Computed values

Within DFT (r2SCAN), an O atom (of a hydroxyl; neighbours Zn at 1.96 Å (which has 4 O), Zn at 2.03 Å (5 O), Zn at 2.07 Å (5 O); H at 1.017 Å; 1.02 Å from the defect) at interstitial H (charge +1; as a hydroxyl; nearest metals Zn at 2.2 Å, Zn at 2.4 Å, Zn at 2.5 Å, In at 2.6 Å and In at 2.7 Å) in a-In-Zn-O (cation ratio In:Zn = 1:1) (remark: not checked against measurements; a learned potential made the glass; includes a lasting rearrangement of the glass; without the cell's charged background, about 0.2 eV higher per unit of positive charge; with the core hole its sign may differ) is found to have an initial-state O 1s binding-energy shift (relative to its element's mean in the defect-free film) of 0.58 eV and an initial-state O 1s binding-energy shift (relative to the same atom without the defect) of 0.52 eV.

An O atom (bonded to 2 In and 2 Ga; 3.41 Å from the defect) at an O vacancy (charge 0; the missing O was bonded to 3 In and 1 Zn; nearest metals In at 1.5 Å, In at 2.0 Å, In at 2.4 Å, Zn at 2.5 Å and Zn at 3.1 Å) in amorphous InGaZnO₄ was studied in DFT (r2SCAN) (remark: not checked against measurements; a learned potential made the glass; with the core hole its sign may differ), where its initial-state O 1s binding-energy shift (relative to its element's mean in the defect-free film) equals 0.28 eV and its initial-state O 1s binding-energy shift (relative to the same atom without the defect) equals 0.16 eV.

Within DFT (r2SCAN), an O atom (bonded to 2 In and 1 Ga; 3.54 Å from the defect) at interstitial H (charge -1; as a hydroxyl; nearest metals In at 2.4 Å, In at 2.7 Å, In at 2.7 Å, In at 2.8 Å and In at 3.0 Å) in a-In-Ga-O (cation ratio In:Ga = 1:2) (remark: not checked against measurements; a learned potential made the glass; it may ionize in a larger cell; metals trap two of the electrons, and in HSE06 such forms are almost never as stable as charge +1; includes a lasting rearrangement of the glass; without the cell's charged background, about 0.2 eV higher per unit of positive charge; with the core hole its sign may differ) is found to have an initial-state O 1s binding-energy shift (relative to its element's mean in the defect-free film) of -0.66 eV and an initial-state O 1s binding-energy shift (relative to the same atom without the defect) of -0.14 eV.

Within DFT (r2SCAN), an O atom (bonded to 2 In and 2 Ga; 3.06 Å from the defect) at an O vacancy (charge 0; the missing O was bonded to 2 In and 1 Ga; nearest metals Ga at 1.6 Å, In at 2.2 Å, In at 2.6 Å, Ga at 3.0 Å and In at 3.6 Å) in a-In-Ga-O (cation ratio In:Ga = 3:1) (remark: not checked against measurements; a learned potential made the glass; with the core hole its sign may differ) is found to have an initial-state O 1s binding-energy shift (relative to its element's mean in the defect-free film) of 0.35 eV and an initial-state O 1s binding-energy shift (relative to the same atom without the defect) of -0.07 eV.

An O atom (neighbours Zn at 1.93 Å (which has 4 O), Zn at 2.03 Å (4 O), Zn at 2.11 Å (4 O), In at 2.15 Å (5 O); 2.37 Å from the defect) at an O vacancy holding one H (charge -1; as H on metal; the missing O was bonded to 1 In and 3 Zn; nearest metals Zn at 1.5 Å, Zn at 2.0 Å, Zn at 2.1 Å, In at 2.1 Å and In at 3.5 Å) in a-In-Zn-O (cation ratio In:Zn = 1:3) was studied in DFT (r2SCAN) (remark: not checked against measurements; a learned potential made the glass; it may ionize in a larger cell; metals trap two of the electrons, and in HSE06 such forms are almost never as stable as charge +1; without the cell's charged background, about 0.2 eV higher per unit of positive charge; with the core hole its sign may differ), where its initial-state O 1s binding-energy shift (relative to its element's mean in the defect-free film) equals -0.23 eV and its initial-state O 1s binding-energy shift (relative to the same atom without the defect) equals -0.35 eV.

An O atom (bonded to 3 Ga; 3.77 Å from the defect) at an O vacancy holding two H (charge +2; as one H on metal and a hydroxyl; the missing O was bonded to 2 In, 1 Ga and 1 Zn; nearest metals Zn at 2.0 Å, Ga at 2.1 Å, In at 2.5 Å, In at 2.9 Å and Ga at 3.2 Å) in amorphous In-Ga-Zn oxide (In:Ga:Zn = 1:2:1) was studied in DFT (r2SCAN) (remark: not checked against measurements; a learned potential made the glass; without the cell's charged background, about 0.2 eV higher per unit of positive charge; with the core hole its sign may differ), where its initial-state O 1s binding-energy shift (relative to its element's mean in the defect-free film) equals 0.37 eV and its initial-state O 1s binding-energy shift (relative to the same atom without the defect) equals 0.06 eV.

An O atom (bonded to 2 In and 1 Zn; 3.95 Å from the defect) at an O vacancy holding two H (charge +2; as one H on metal and a hydroxyl; the missing O was bonded to 1 In, 1 Ga and 2 Zn; nearest metals Zn at 1.8 Å, Zn at 2.0 Å, Ga at 2.2 Å, In at 2.9 Å and Zn at 3.3 Å) in amorphous In-Ga-Zn-O (In:Ga:Zn = 2:1:2) was studied in DFT (r2SCAN) (remark: not checked against measurements; a learned potential made the glass; without the cell's charged background, about 0.2 eV higher per unit of positive charge; with the core hole its sign may differ), where its initial-state O 1s binding-energy shift (relative to its element's mean in the defect-free film) equals -0.56 eV and its initial-state O 1s binding-energy shift (relative to the same atom without the defect) equals 0.26 eV.

Within DFT (r2SCAN), an O atom (bonded to 2 Ga and 1 Zn; 3.97 Å from the defect) at interstitial H (charge -1; as H on metal; nearest metals Zn at 1.7 Å, Zn at 1.7 Å, Ga at 2.8 Å, Ga at 3.0 Å and Ga at 3.4 Å) in amorphous In-Ga-Zn-O (In:Ga:Zn = 1:3:2) (remark: not checked against measurements; a learned potential made the glass; usually not the lowest form at this charge; without the cell's charged background, about 0.2 eV higher per unit of positive charge; with the core hole its sign may differ) is found to have an initial-state O 1s binding-energy shift (relative to its element's mean in the defect-free film) of 0.26 eV and an initial-state O 1s binding-energy shift (relative to the same atom without the defect) of 0.11 eV.

Within DFT (r2SCAN), an O atom (bonded to 1 In, 1 Ga and 1 Zn; 4.00 Å from the defect) at interstitial H (charge +1; as a hydroxyl; nearest metals In at 2.6 Å, Zn at 2.6 Å, In at 2.6 Å, In at 2.6 Å and In at 2.7 Å) in amorphous In-Ga-Zn-O (In:Ga:Zn = 5:1:3) (remark: not checked against measurements; a learned potential made the glass; without the cell's charged background, about 0.2 eV higher per unit of positive charge; with the core hole its sign may differ) is found to have an initial-state O 1s binding-energy shift (relative to its element's mean in the defect-free film) of -0.04 eV and an initial-state O 1s binding-energy shift (relative to the same atom without the defect) of -0.06 eV.

An O atom (bonded to 4 In; 3.67 Å from the defect) at an O vacancy holding one H (charge +1; as H on metal; the missing O was bonded to 3 In and 1 Zn; nearest metals Zn at 2.2 Å, In at 2.2 Å, In at 2.3 Å, In at 2.3 Å and Zn at 3.4 Å) in a-In-Zn-O (cation ratio In:Zn = 2:1) was studied in DFT (r2SCAN) (remark: not checked against measurements; a learned potential made the glass; without the cell's charged background, about 0.2 eV higher per unit of positive charge; with the core hole its sign may differ), where its initial-state O 1s binding-energy shift (relative to its element's mean in the defect-free film) equals 0.06 eV and its initial-state O 1s binding-energy shift (relative to the same atom without the defect) equals 0.27 eV.

An O atom (bonded to 2 In and 3 Zn; to 2 In and 2 Zn without the defect; 3.77 Å from the defect) at interstitial H (charge -1; as H on metal; nearest metals Zn at 1.5 Å, In at 2.0 Å, In at 3.3 Å, Zn at 3.6 Å and In at 3.7 Å) in amorphous In-Ga-Zn oxide (In:Ga:Zn = 1:1:2) was studied in DFT (r2SCAN) (remark: not checked against measurements; a learned potential made the glass; usually not the lowest form at this charge; includes a lasting rearrangement of the glass; without the cell's charged background, about 0.2 eV higher per unit of positive charge; with the core hole its sign may differ), where its initial-state O 1s binding-energy shift (relative to its element's mean in the defect-free film) equals 0.13 eV and its initial-state O 1s binding-energy shift (relative to the same atom without the defect) equals 0.11 eV.

Within DFT (r2SCAN), an O atom (bonded to 2 In and 1 Ga; 3.84 Å from the defect) at interstitial H (charge -1; as a hydroxyl; nearest metals Zn at 2.5 Å, Zn at 2.5 Å, Zn at 2.6 Å, In at 2.7 Å and In at 2.7 Å) in amorphous In-Ga-Zn-O (In:Ga:Zn = 2:1:3) (remark: not checked against measurements; a learned potential made the glass; metals trap two of the electrons, and in HSE06 such forms are almost never as stable as charge +1; includes a lasting rearrangement of the glass; without the cell's charged background, about 0.2 eV higher per unit of positive charge; with the core hole its sign may differ) is found to have an initial-state O 1s binding-energy shift (relative to its element's mean in the defect-free film) of -0.46 eV and an initial-state O 1s binding-energy shift (relative to the same atom without the defect) of 0.15 eV.

An O atom (bonded to 3 Ga; 3.56 Å from the defect) at an O vacancy holding two H (charge +2; as one H on metal and a hydroxyl; the missing O was bonded to 3 Ga; nearest metals Ga at 1.8 Å, Ga at 1.9 Å, Ga at 2.2 Å, Ga at 2.8 Å and Ga at 2.9 Å) in amorphous Ga₂O₃ was studied in DFT (r2SCAN) (remark: not checked against measurements; a learned potential made the glass; without the cell's charged background, about 0.2 eV higher per unit of positive charge; with the core hole its sign may differ), where its initial-state O 1s binding-energy shift (relative to its element's mean in the defect-free film) equals -0.36 eV and its initial-state O 1s binding-energy shift (relative to the same atom without the defect) equals 0.18 eV.

An O atom (bonded to 1 Ga and 2 Zn; 3.57 Å from the defect) at interstitial H (charge -1; as a hydroxyl; nearest metals Zn at 2.4 Å, Zn at 2.6 Å, Zn at 2.6 Å, Ga at 2.7 Å and In at 2.7 Å) in amorphous In-Ga-Zn-O (In:Ga:Zn = 1:1:4) was studied in DFT (r2SCAN) (remark: not checked against measurements; a learned potential made the glass; the structure isn't a minimum in HSE06; it may ionize in a larger cell; metals trap two of the electrons, and in HSE06 such forms are almost never as stable as charge +1; without the cell's charged background, about 0.2 eV higher per unit of positive charge; with the core hole its sign may differ), where its initial-state O 1s binding-energy shift (relative to its element's mean in the defect-free film) equals -0.19 eV and its initial-state O 1s binding-energy shift (relative to the same atom without the defect) equals 0.28 eV.

Within DFT (r2SCAN), an O atom (bonded to 3 In and 1 Ga; 3.26 Å from the defect) at an O vacancy (charge +2; the missing O was bonded to 1 In, 1 Ga and 2 Zn; nearest metals Zn at 2.3 Å, In at 2.7 Å, Zn at 2.7 Å, Ga at 2.9 Å and Ga at 3.3 Å) in amorphous In-Ga-Zn-O (In:Ga:Zn = 3:1:2) (remark: not checked against measurements; a learned potential made the glass; without the cell's charged background, about 0.2 eV higher per unit of positive charge; with the core hole its sign may differ) is found to have an initial-state O 1s binding-energy shift (relative to its element's mean in the defect-free film) of 0.21 eV and an initial-state O 1s binding-energy shift (relative to the same atom without the defect) of -0.12 eV.

Within DFT (r2SCAN), an O atom (bonded to 2 In and 1 Ga; 2.67 Å from the defect) at interstitial H (charge +1; as a hydroxyl; nearest metals Ga at 2.4 Å, In at 2.4 Å, Ga at 2.6 Å, Ga at 2.6 Å and In at 2.8 Å) in a-In-Ga-O (cation ratio In:Ga = 2:1) (remark: not checked against measurements; a learned potential made the glass; includes a lasting rearrangement of the glass; without the cell's charged background, about 0.2 eV higher per unit of positive charge; with the core hole its sign may differ) is found to have an initial-state O 1s binding-energy shift (relative to its element's mean in the defect-free film) of -0.13 eV and an initial-state O 1s binding-energy shift (relative to the same atom without the defect) of -0.01 eV.